DFT results

Ga5Al3As8 (space group P3m1), neutral Ga vacancy (site 3 of 5), 48-atom cell, from the pure elements by PBE (remark: doubtful) -> formation enthalpy 3.32 eV
HfGeO4 (space group I41/a), neutral Hf-on-Ge antisite, 24-atom cell, from the pure elements by MACE-MPA-0 (machine-learned potential) -> formation enthalpy -5.03 eV
orthorhombic NbWCN (space group No. 25), neutral N vacancy, vs. pure elements, 32 atoms/cell by PBE -> formation enthalpy 3.76 eV
alpha-CdP2, neutral P vacancy (site 1 of 2), phosphorus-rich, 24 atoms/cell by PBE+D3(BJ) (remark: doubtful: it includes the strain energy of another functional's geometry) -> formation enthalpy 2.29 eV
monoclinic MgZnSi2N4 (space group No. 7), neutral Mg vacancy, vs. pure elements, 32 atoms/cell by LDA (remark: doubtful: it includes the strain energy of another functional's geometry) -> formation enthalpy 6.98 eV
2H graphite (C), neutral O interstitial defect, vs. pure elements, 36 atoms/cell by MACE-MPA-0 (machine-learned potential) (remark: doubtful: it includes the strain energy of another functional's geometry) -> formation enthalpy 2.20 eV
rhombohedral NbSiC2 (space group No. 160), neutral Si-on-C antisite (next to 3 Nb and 1 Si), vs. pure elements, 28 atoms/cell by PBEsol -> formation enthalpy 1.92 eV
rhombohedral KLaTe2 (space group No. 166), neutral La-on-K antisite, vs. pure elements, 28 atoms/cell by SevenNet-0 (machine-learned potential) -> formation enthalpy -0.68 eV
hexagonal Ta2NbN3 (space group No. 174), neutral Ta vacancy (6-fold site), vs. pure elements, 36 atoms/cell by PET-OMat-S (machine-learned potential) -> formation enthalpy 3.30 eV
triclinic Ge11Si (space group No. 1), neutral Ge vacancy (site 2 of 11), silicon-rich, 24 atoms/cell by LDA (remark: doubtful: it includes the strain energy of another functional's geometry) -> formation enthalpy 2.60 eV
HfTaNb2C4 (space group P4mm), neutral Nb vacancy (site 1 of 2), 32-atom cell, from the pure elements by PET-MAD-S 1.6 (machine-learned potential) -> formation enthalpy 4.95 eV
rhombohedral GaAl3P3As (space group No. 160), neutral P vacancy (next to 1 Al and 3 Ga), vs. pure elements, 32 atoms/cell by optB88-vdW (remark: doubtful: it includes the strain energy of another functional's geometry) -> formation enthalpy 2.85 eV